Mg2Pd4In3 in P-3m1 by r²SCAN -> DOS within ~0.4 eV of E$_{F}$ 0.354 states/eV per atom
Heusler TaCo$_{2}$Al, W at the Al position, 1 of 8 replaced by r²SCAN -> DOS within ~0.4 eV of E$_{F}$ 0.233 states/eV per atom, spin polarization near the Fermi level 94.58 %, total spin moment per cell 19 μ_B, largest atomic spin magnetic moment 1.391 μ_B
W2Mo3S9Se, neutral Se-on-S antisite (site 1 of 9) in a sheet, 30-atom cell by HSE (remark: doubtful) -> E$_{vac}$ − E$_{CBM}$ 3.78 eV
Ruddlesden-Popper Ba$_{2}$SnO$_{4}$ in I4/mmm, #139, Rh at the Sn position, 1 of 5 replaced by GGA-PBEsol -> total spin moment per cell 1 μ_B, largest atomic spin magnetic moment 0.512 μ_B
ScPbIO6 in P312, neutral I interstitial, 27-atom cell by WC -> calculated largest energy gap near the Fermi level 0.732 eV, calculated gap between the highest occupied and lowest unoccupied levels 0.000 eV
(11$\bar{2}$0)-oriented CoAuAgSn$_{2}$ surface in P3m1, #156, 4.3 Å thick film by GGA-PBEsol (remark: doubtful: the cells may differ in a second way, such as a distortion that only some of them made, so their differences needn't come from the stated change) -> γ$_{surf}$ 0.73 J/m2
ordered Sr$_{0.5}$Ca$_{0.5}$Mg$_{2}$Al$_{2}$N$_{4}$ in P1, #1 by LDA -> calculated energy gap 2.43 eV
Nb$_{2}$CoSi$_{2}$ in C2/m, #12, Fe at the Co position, 1 of 6 replaced by HSE -> DOS within ~0.4 eV of E$_{F}$ 0.357 states/eV per atom